At the DFT-PBEsol level, a (010) slab of MoCr (#65) (6.4 Å thick film) (remark: doubtful) shows an average distance from each atom to its closest neighbor of 2.517 Å, a distance between the top and bottom atomic planes of the slab of 4.329 Å and a smallest interatomic separation of 2.457 Å.

According to DFT-HSE06, the (001) surface of ScGaO3 (C2/c) (7.9 Å film) has an average distance from each atom to its closest neighbor of 1.838 Å, a distance between the top and bottom atomic planes of the slab of 6.589 Å and a smallest interatomic separation of 1.758 Å.